DFT results

crystal; symmetry; system; theory; remark; average inverse relaxation time for phonon-defect scattering at 0.5 THz (force-constant change ΔK only) [ns⁻¹]; average inverse relaxation time for phonon-defect scattering at 1 THz (force-constant change ΔK only) [ns⁻¹]; average inverse relaxation time for phonon-defect scattering at 1.5 THz (force-constant change ΔK only) [ns⁻¹]; average inverse relaxation time for phonon-defect scattering at 2 THz (force-constant change ΔK only) [ns⁻¹]; average inverse relaxation time for phonon-defect scattering at 3 THz (force-constant change ΔK only) [ns⁻¹]; average inverse relaxation time for phonon-defect scattering at 4 THz (force-constant change ΔK only) [ns⁻¹]
zinc-blende GaAs; F-43m; Mo on Ga's site, charge -1, no free-carrier scattering, 1e20 defects/cm³; PBEsol (partly with r2SCAN force constants) + T-matrix and Boltzmann transport; "the same calculation in r2SCAN missed its lab check on dopants that give free carriers; the defect's scattering is probably a little low; the change in the bonds probably reaches beyond the atoms calculated; from a small supercell, whose images affect the defect strongly; sensitive to a small gap between the defect's levels"; 0.015; 0.27; 4.3; 40; 36; 5.1